DFT results

[r²SCAN+rVV10] Si(110), with one H on each top Si atom, after adsorbing 0.8 HCl per nm², 1.25 nm² cell (remark: a rebuilt layer, which a real surface needn't reach; this method missed its lab check on level shifts): vacuum level offset between the modified and unmodified surfaces (modified minus unmodified), referenced to the bulk-like region of the slab = 0.21 eV
[LAK on r²SCAN+rVV10 geometries] 2H-WS2 (P63/mmc) with Ta on 3.12% of the W sites (5.7×10²⁰ cm⁻³), bulk layered crystal, periodic array of neutral dopants, at the undoped r2SCAN+rVV10 lattice, no spin-orbit coupling (remark: not checked against measurements): folding-corrected band slope dE/dk at the Fermi surface relative to the undoped band's = 0.98, spectral weight retained by the unfolded band at EF = 84 %, Ta band character at EF = 5.3 %, percentage contribution of the replaced atom to the undoped band at the Fermi level = 2.1 %
[PBE0-D3(BJ)//ωB97X-D3(BJ) (ωB97X-V for some structures)] product complex of the gas-phase oxygen transfer Ru(C6H6) + N2O → RuO(C6H6) + N2, triplet multiplicity (remark: not checked against measurements): enthalpy at 298 K with respect to the infinitely separated reactants = -276.3 kJ/mol
[RPBE] F-doped Σ11 (113)[1-10] symmetric tilt grain boundary in fcc Ir, 1 solute atom per 0.86 nm² (remark: only its sign in r2SCAN was checked against measurements): ΔW_sep per solute atom (Rice-Wang), as-cleaved solute site, negative for embrittlement = -3.29 eV
[r2SCAN] amorphous In-Ga-Zn oxide (In:Ga:Zn = 2:1:1), O atom (bonded to 1 In, 1 Ga and 2 Zn; 2.76 Å from the defect) at an O vacancy (charge 0; the missing O was bonded to 2 In and 1 Ga; nearest metals Ga at 1.6 Å, In at 1.9 Å, In at 2.6 Å, Zn at 2.7 Å and Zn at 2.9 Å) (remark: not checked against measurements; a learned potential made the glass; with the core hole its sign may differ): O 1s binding energy shift in the initial-state approximation, relative to the O mean in the pristine film = 0.83 eV, initial-state O 1s core-level binding energy shift relative to the same atom in the defect-free structure = 0.27 eV
[B2GP-PLYP-D3(BJ)//ωB97X-D3(BJ)] SeI + I⁻ channel of DEA to gaseous SeI2 (remark: not checked against measurements): thermochemical threshold at 0 K = -1.41 eV
[B2GP-PLYP-D3(BJ)//ωB97X-D3(BJ)] ion-pair production in the gas phase (e + PbCl2 → PbCl⁺ + Cl⁻ + e) (remark: not checked against measurements): thermochemical threshold at 0 K = 7.26 eV
[r²SCAN-D4//ωB97X-D3(BJ)] the product complex of the gas-phase abstraction WH2Cp2 + H → WHCp2 + H2, doublet (remark: not checked against measurements; strong spin-orbit coupling is left out): enthalpy at 298 K with respect to the infinitely separated reactants = -128.3 kJ/mol